First-principles data

We ran MACE-MPA-0 (machine-learned potential) on NbTaO<sub>5</sub> (space group Pmn2<sub>1</sub>) (remark: doubtful) and found that its mixing energy relative to Ta<sub>2</sub>O<sub>5</sub> and Nb<sub>2</sub>O<sub>5</sub> in the Pmmn structure is 4.526 meV/atom.